DFT results

Q: What does GGA-PBEsol give for TaVC(11-20) [P3m1] (6.0 Å film)?
A: The mean distance to the closest neighbouring atom is 2.015 Å, the film thickness (nucleus to nucleus) is 4.478 Å and the minimum nearest-neighbour distance is 1.928 Å.

Task: estimate the MACE-MPA-0 (machine-learned potential) result for a v_O[0] center (next to 1 Ge, 1 O, 1 Si and 1 Sn) in SnGeSi2O8 [Cmm2] (24-atom cell, from the pure elements).
Answer: E_form 3.95 eV

Q: What does DFT-LDA give for Fe3CoB2 [Fmm2]?
A: The average volume per atom is 8.3 Å3/atom.

Task: estimate the PBE+D3(BJ) result for Al2NP(11-20) [P3m1] (10.5 Å film).
Answer: IP 4.97 eV

Task: estimate the SevenNet-0 (machine-learned potential) result for a Zn_Ga center in In2GaAlN4 [P21] (1 in 4).
Answer: energy of substitution 1.48 eV

Task: estimate the r²SCAN+rVV10 result for Sn substituting for Al in calcite-type AlBO3 [R-3c] (1 in 8).
Answer: calculated largest E_g near the Fermi energy 3.597 eV and calculated electronic gap between occupied and empty levels 0.638 eV

Task: estimate the GGA-PBEsol result for Ga substituting for Pb (site 3 of 5) in Pb5Zr3Ti2O15 [Cm] (1 in 5).
Answer: net magnetic moment of the simulation cell (spin only) 1 μ_B

Q: What does GGA-PBE give for the (100) surface of PtGe2 [Pnnm] (11.7 Å film)?
A: The density of states within about 0.2 eV of the Fermi energy is 0.501 states/eV per atom.